Calculated properties

Q: What does DD-r2SCAN give for substitutional Nb on the Hf site complexed with an O monovacancy in m-HfO₂ (minimum-energy configuration at every charge state) (remark: the supercell may bias an open shell's anisotropy; not checked against measurements)?
A: The lowest principal value of the elastic dipole (positive if it expands the crystal) (charge -1, Fermi level at the valence band top) is -1.5 eV, the middle principal value of the elastic dipole (positive if it expands the crystal) (charge -1, Fermi level at the valence band top) is -0.5 eV and the highest principal value of the elastic dipole (positive if it expands the crystal) (charge -1, Fermi level at the valence band top) is 4.7 eV.

Q: What does HSE06 hybrid DFT give for V_Al near the Al₀.₂₅Ga₀.₇₅N/GaN(0001) interface, with the Al₀.₂₅Ga₀.₇₅N pseudomorphic (6.1 Å into the Al0.25Ga0.75N from interface 2, the N face, (000-1), of GaN against Al0.25Ga0.75N, at a site bonded to 4 N, Fermi level at the VBM of GaN, against fcc Al) (remark: one site in one model; a hybrid's energy for a metal is a doubtful reference; not checked against measurements)?
A: The formation energy (charge 0) is 9.72 eV, the formation energy (charge -1) is 11.07 eV and the formation energy (charge -2) is 12.82 eV.

Q: What does harmonic transition-state theory on rev-vdW-DF2 give for the reaction Me-amd* + O* → CH3NC(CH3)NCH2* + OH* on Cu(111) (Me-amd: N,N'-dimethylacetamidinate) (remark: this method missed its lab check on barriers)?
A: The log10 of the forward rate constant in s⁻¹ (200 °C, per site at unit coverages) is 4.6, the log10 of the forward rate constant in s⁻¹ (300 °C, per site at unit coverages) is 5.9, the log10 of the forward rate constant in s⁻¹ (400 °C, per site at unit coverages) is 6.9 and the log10 of the backward rate constant in s⁻¹ (300 °C, per site at unit coverages) is 6.0.

Q: What does RPBE give for the W-for-Al substitution at the coincidence-type interphase boundary between (111)-oriented Al₃Sc and (0001)-oriented Ru (one solute atom per 0.87 nm², with Ru strained 2.7% and 2.7% to fit a 3:13 surface-cell match at 16.1° rotation) (remark: not checked against measurements; an idealized interface, with no sites tried inside the Ru)?
A: The segregation energy from a substitutional site in bulk Al3Sc (negative if bound) (most stable site) is -0.12 eV.

Task: estimate the r2SCAN meta-GGA result for an O atom (of a hydroxyl; neighbours In at 2.20 Å (which has 5 O), In at 2.24 Å (6 O), In at 2.27 Å (6 O); H at 1.017 Å; 1.02 Å from the defect) at an O vacancy holding two H (charge +2; as one H on metal and a hydroxyl; the missing O was bonded to 4 In; nearest metals In at 2.2 Å, In at 2.2 Å, In at 2.2 Å, In at 2.7 Å and In at 3.8 Å) in amorphous In-Ga oxide (In:Ga = 3:1) (remark: not checked against measurements; a learned potential made the glass; without the cell's charged background, about 0.2 eV higher per unit of positive charge; with the core hole its sign may differ).
Answer: initial-state O 1s binding-energy shift (relative to its element's mean in the defect-free film) 0.70 eV and initial-state O 1s binding-energy shift (relative to the same atom without the defect) 0.80 eV

Q: What does HSE06 hybrid DFT give for substitutional Nb on the Al site in cubic ordered Ga₀.₈₇₅Al₀.₁₂₅As in F4̄3m, #216 (ordered phase of the alloy) (remark: spin-orbit coupling matters here, and is left out; less sure for a partly filled d or f shell)?
A: The transition level above valence band (+1/0) is 0.32 eV and the transition level below conduction band (+1/0) is 1.17 eV.

Task: estimate the rev-vdW-DF2//r2SCAN+rVV10 result for the etch step (*N)2(*NH)SiCl + HCl(g) + H2O(g) → (*N)2SiCl2···*NH2 + H2O(g) (HCl adding across the Si-N back bond (to *NH), with H2O as the proton's relay) on (0001) face of beta-Si₃N₄ bearing 6.0 chlorine atoms and 6.0 NH groups per square nanometer (1.50 nm² surface cell) (remark: not checked against measurements).
Answer: co-adsorption energy of both molecules before reaction (negative if bound) -0.56 eV and reaction energy (from the separated reactants to the separated products) 1.65 eV

Task: estimate the TASK result for an O vacancy near the interface of amorphous Y2O3 on amorphous SiO2 (2.7 Å into the amorphous Y2O3 from interface 1, at a site bonded to 4 Y) (remark: one site in one model; the glass itself may hold the carrier; not converged with the cell's size; the same calculation in HSE06 missed its lab check).
Answer: transition level above valence band of amorphous Y2O3 (-1/-2) 4.57 eV

Q: What does HSE06 hybrid DFT give for Ge on Al's site next to S on N's site in wurtzite AlN in P63mc (in its lowest form at each charge) (remark: not checked against measurements)?
A: The transition level above valence band (0/-1) is 5.24 eV, the pressure coefficient of the transition level's height above the valence band (0/-1) is 28 meV/GPa and the pressure coefficient of the transition level's depth below the conduction band (0/-1) is 16 meV/GPa.

Q: What does rev-vdW-DF2 give for an ordered monolayer of the carboxylic acid C7H6O2 (R-COOH → RCOO* + ½ H2, R = phenyl) on bare Ag(111) (3.47 molecules per nm², 1 per cell) (remark: this kind of calculation missed its lab check; such changes were mostly too negative)?
A: The change in work function on coating is -0.61 eV.

Task: estimate the HSE06 hybrid DFT result for substitutional Sc on the Ge site in argutite (GeO₂) (charge 0, spin 1/2, about Cs symmetry, nucleus: Sc with 6 O at 1.96 to 2.16 Å, part of the defect, 2.16 Å from the atom with the most spin) (remark: not checked against measurements).
Answer: quadrupole coupling eQVzz/h of ⁴⁵Sc -23.6 MHz and field-gradient asymmetry η 0.37

Q: What does r2SCAN meta-GGA give for interstitial He at the 90° Shockley partial in Si in Fd-3m (Burgers vector 1/6⟨112⟩, line along ⟨110⟩, glide plane (111), core structure: glide set, with the double-period reconstruction, one defect per 15.4 Å of line) (remark: this method missed its lab check)?
A: The binding energy to the dislocation (positive if they attract, charge 0) is 0.56 eV.

Task: estimate the TASK on r2SCAN geometries result for BAs (F-43m) with a substitutional zinc concentration of 2.3×10²¹ cm⁻³ (6.25% of the boron sublattice) (periodically doped with neutral impurities, r2SCAN cell parameters from before doping, excluding SOC) (remark: the same calculation in HSE06 missed its lab check; the mass is rough, as the band is strongly mixed).
Answer: optical effective mass of the holes 0.357 m_e and unscreened plasma energy 2.97 eV

Q: What does r2SCAN-D4/SMD//B3LYP-D4 with no outer waters give for the complexation of aqueous [WO(OH)₃(H₂O)₂] by H₄SiO₄ to form [WO(H₃SiO₄)(OH)₂(H₂O)₂] with loss of H₂O (ligand, in any protonation state: silicate) (remark: not checked against measurements, and ωB97M-V/SMD's mean absolute error on binding constants is 9.3 log units)?
A: The log10 of the equilibrium constant at 25 °C is 1.7.

Q: What does HSE06 hybrid DFT give for substitutional Al on the Si site complexed with an interstitial H atom in orthorhombic Si₂N₂O in Cmc2₁, #36 (minimum-energy configuration at every charge state) (remark: the supercell may bias an open shell's anisotropy; not checked against measurements)?
A: The lowest principal value of the elastic dipole (positive if it expands the crystal) (charge +1, Fermi level at the valence band top) is 0.8 eV, the middle principal value of the elastic dipole (positive if it expands the crystal) (charge +1, Fermi level at the valence band top) is 1.9 eV and the highest principal value of the elastic dipole (positive if it expands the crystal) (charge +1, Fermi level at the valence band top) is 4.5 eV.

Task: estimate the LAK with a full core hole on r2SCAN geometries result for an O atom (neighbours In at 2.08 Å (which has 5 O), In at 2.14 Å (6 O), In at 2.21 Å (6 O), In at 2.30 Å (6 O)) in amorphous In-Zn oxide (In:Zn = 5:1) (defect-free, quenched sample 5, 1 eV broadening, energy scale calibrated to ZnO's measured peak) (remark: such values missed their lab check; a learned potential made the glass).
Answer: onset of the O K-edge absorption (where the cross-section reaches 0.25 Mb) 531.95 eV, centroid of the O K-edge absorption (over 528 to 548 eV) 538.30 eV, peak energy of the O K-edge absorption (1st of 2 peaks) 533.8 eV and peak energy of the O K-edge absorption (2nd of 2 peaks) 540.0 eV

Task: estimate the r2SCAN+rVV10 result for the etch step (*Ge)GeF3 + H2O(g) → *GeH + GeF3(OH)(g) (H2O breaking the last Ge-Ge back bond) on H-covered Ge(111) with one adatom bound to each topmost Ge (1.25 nm² surface cell) (remark: not checked against measurements).
Answer: adsorption energy before reaction (negative if bound) -0.39 eV, reaction energy (from the separated reactants to the separated products) 0.66 eV, reaction energy (from the separated reactants to the adsorbed products, before desorption) 0.38 eV and desorption energy of the gaseous product 0.28 eV

Task: estimate the HSE06+D3(BJ)//r2SCAN+rVV10 result for isolated Au adatom on an h-BN monolayer (remark: the same calculation in r2SCAN+rVV10 missed its lab check on metal adatoms).
Answer: adsorption energy from the free atom (negative if bound) -0.322 eV

Q: What does rev-vdW-DF2//r2SCAN+rVV10 give for MeOH adsorbed on bare zinc-blende ZnS(110) (non-dissociative adsorption, θ = 0.82 nm⁻²) (remark: the same calculation in r2SCAN+rVV10 missed its lab check)?
A: The adsorption energy (negative if bound) is -0.89 eV.

Task: estimate the HSE06 hybrid DFT result for near-interface N vacancy in Al₂O₃/Al₀.₂₅Ga₀.₇₅N(0001) (d = 6.1 Å from interface 2 into Al₀.₂₅Ga₀.₇₅N, (0001̄) N-face of Al₀.₂₅Ga₀.₇₅N abutting Al₂O₃, NN: 1 Al + 3 Ga) (remark: one site in one model).
Answer: shortest distance across the vacancy, Ga-Ga (charge state +2) 3.52 Å and largest Hirshfeld spin of one atom, on Ga (charge state +2) 0.16 μB

Q: What does r2SCAN meta-GGA give for an O atom (bonded to 2 Ga and 1 Zn; 3.17 Å from the defect) at an O vacancy holding one H (charge -1; as H on metal; the missing O was bonded to 2 In and 2 Zn; nearest metals In at 1.7 Å, In at 2.1 Å, Zn at 2.3 Å, Zn at 2.3 Å and In at 3.2 Å) in amorphous mixed oxide of indium, gallium and zinc in the atomic proportions 4:2:3 (remark: not checked against measurements; a learned potential made the glass; metals trap two of the electrons, and in HSE06 such forms are almost never as stable as charge +1; without the cell's charged background, about 0.2 eV higher per unit of positive charge; with the core hole its sign may differ)?
A: The initial-state O 1s binding-energy shift (relative to its element's mean in the defect-free film) is 0.07 eV and the initial-state O 1s binding-energy shift (relative to the same atom without the defect) is -0.12 eV.

Task: estimate the RPBE//rev-vdW-DF2 result for the reaction MoO2(acac)2* → MoO2(CH3C(O)CHC(CH2)O)(acac)* + H* on Mo(321) precovered with 9.0 NH per nm² (1.67 nm² cell, acac: acetylacetonate) (remark: the layer rearranges into a higher form than its reference, and a lower one may exist; the search may have missed a lower arrangement of the layer).
Answer: activation barrier from the adsorbed reactant 0.49 eV and energy of the transition state relative to the gas-phase reactant -0.21 eV

Task: estimate the r2SCAN meta-GGA result for a Ga atom (bonded to 4 O; 3.29 Å from the defect) (the lower in shift of 2 such) at interstitial H (charge -1; as H on metal; nearest metals Ga at 1.6 Å, Ga at 1.8 Å, Ga at 3.3 Å, Ga at 3.3 Å and Ga at 3.4 Å) in non-crystalline Ga₂O₃ (remark: not checked against measurements; a learned potential made the glass; usually not the lowest form at this charge; without the cell's charged background, about 0.2 eV higher per unit of positive charge; with the core hole its sign may differ).
Answer: initial-state Ga 1s binding-energy shift (relative to its element's mean in the defect-free film) -0.27 eV and initial-state Ga 1s binding-energy shift (relative to the same atom without the defect) -0.20 eV

Q: What does RPBE on r2SCAN geometries give for substitutional Ca on the Ir site in orthorhombic IrSi in Pnma, #62 (remark: not checked against measurements)?
A: The solution energy (against bulk Ca and bulk Ir) is 1.89 eV.

Task: estimate the r2SCAN+rVV10 result for the band of the bend of OH bonded to Si (mixed with the Si-O stretch of OH bonded to Si; motion of the slab's own bonds; the higher in wavenumber of 2 such; one mode per cell) at the reacting site before the step O-MoOCl3* + H2O → O-MoOCl2(OH)* + HCl (earlier: MoOCl4 binds at O-H and loses Cl as HCl) on α-cristobalite SiO2(101) with 4.9 single silanols per nm² (1.6 nm² cell) (remark: not checked against measurements).
Answer: infrared intensity (per cell, field normal to the surface) 3.7 km/mol

Task: estimate the r2SCAN meta-GGA result for the Zr–vacancy pair in W (in the lowest-lying minimum on its diffusion path) (remark: the same calculation in PBEsol missed its lab check).
Answer: lowest principal value of the elastic dipole (positive if it expands the crystal) -6.6 eV, middle principal value of the elastic dipole (positive if it expands the crystal) 0.6 eV and highest principal value of the elastic dipole (positive if it expands the crystal) 0.6 eV

Q: What does LC-ωPBE-D3(BJ)/SMD//B3LYP-D4 give for the aqueous cleavage of the Zn-Se bond of Zn(OH)(H2O)2-SeH (a cluster model of ZnSe) by HF (3 further explicit waters, etchant at 1 mol/L, a path on which the metal first binds the new group) (remark: this method missed its lab check; includes the metal's uptake of water; the metal may hold too few waters)?
A: The Gibbs energy of the reactant complex relative to the separated reactants (25 °C) is -33.9 kJ/mol, the Gibbs energy of the first transition state relative to the separated reactants (Zn-F forms, 25 °C) is -5.0 kJ/mol, the Gibbs energy of the intermediate relative to the separated reactants (with the bond whole and a new group other than water on the metal, 25 °C) is -37.2 kJ/mol, the Gibbs energy of the second transition state relative to the separated reactants (Zn-Se breaks, 25 °C) is 23.4 kJ/mol and the Gibbs energy of the product complex relative to the separated reactants (25 °C) is 8.8 kJ/mol.

Task: estimate the HSE06 hybrid DFT result for substitutional Hf on the Al site complexed with an interstitial H atom in α-Al₂O₃ in R3̄c, #167 (M_tot = 0 μ_B at q = 0, M_tot = 1 μ_B at q = -1).
Answer: mass-weighted displacement ΔQ between the charge states (0/-1) 1.08 amu^½ Å and largest displacement of an atom between the charge states (0/-1) 0.10 Å

Task: estimate the r2SCAN meta-GGA result for an H atom (neighbours In at 1.96 Å (which has 5 O), In at 1.96 Å (5 O); nearest O at 2.60 and 2.63 Å) at an O vacancy holding two H (charge 0; as two H on metals; the missing O was bonded to 3 In and 1 Zn; nearest metals In at 2.0 Å, In at 2.1 Å, Zn at 2.5 Å, In at 2.6 Å and Zn at 3.2 Å) in amorphous mixed oxide of indium, gallium and zinc in the atomic proportions 2:1:3 (remark: such values missed their lab check, which had only other elements; a learned potential made the glass).
Answer: quadrupole coupling C_Q of ²H 0.056 MHz and field-gradient asymmetry η 0.04

Task: estimate the PBEsol ΔSCF on r2SCAN+rVV10 geometries result for a surface Ti atom (bonded to 9 Ti, and to 2 O and 3 C of the adsorbate; level with the adsorbate-free surface's top heavy atom) beside reacted Mo(CO)6 (split into C4MoO4 (on Ti), C (on Ti), O (on Ti) and CO (on Ti)) on clean Ti(0001) (surface coverage 0.84 nm⁻²) (remark: its lab check passed, but had no case like this; other products may be lower).
Answer: core-level Ti 2p3/2 binding energy (from the Fermi level, calibrated to one measured line) 453.79 eV and core-level Ti 2p3/2 binding-energy shift (relative to the substrate's own line) 0.06 eV

Q: What does r2SCAN ΔSCF on r2SCAN+rVV10 geometries give for a surface N atom (bonded to 5 Ti, and to Ti of the adsorbate; level with the adsorbate-free surface's top heavy atom) beside the adsorbed product of the step Ti(OiPr)4 → Ti(OiPr)3* + OiPr* on clean (100) surface of TiN (surface coverage 0.86 nm⁻²) (remark: its lab check passed, but had no case like this; not fully relaxed in its magnetic state; the product may have lower forms)?
A: The initial-state part of the N 1s shift (relative to the substrate's own line) is 0.24 eV.

Q: What does PBEsol ΔSCF on HSE06 geometries give for an O atom (bonded to 1 H at 0.98 Å and 2 In at 2.11 to 2.20 Å; bonded to the added H; 4.1 Å into the amorphous InGaZnO4 from the interface) at C on O's site with added H (charge +7; 2.8 Å into the amorphous InGaZnO4 from the interface) in a stack of all-amorphous Al₂O₃-on-InGaZnO₄ stack (remark: atoms' shifts narrowly missed their lab check; one small model of the interface; includes a wider rearrangement of the stack; an unsure alignment; atoms move off their sites)?
A: The core-level O 1s binding-energy shift (relative to the mean line inside the amorphous InGaZnO4 without the defect) is 1.80 eV, the initial-state part of the O 1s shift (relative to the mean line inside the amorphous InGaZnO4 without the defect) is 1.17 eV and the final-state (screening) part of the O 1s shift (relative to the mean line inside the amorphous InGaZnO4 without the defect) is 0.63 eV.